r²SCAN run on Pt4Sn5 (P6_3/mmc) finished: density of states at the Fermi level = 0.31 per eV per atom
r²SCAN run on Ni8Al2Sn (C2/m) finished: density of states at the Fermi level = 0.76 per eV per atom
r²SCAN run on Ca2VIr3 (P6_3/mmc) finished: density of states at the Fermi level = 0.61 per eV per atom
r²SCAN run on TaWMo2 (Immm) finished: density of states at the Fermi level = 0.38 per eV per atom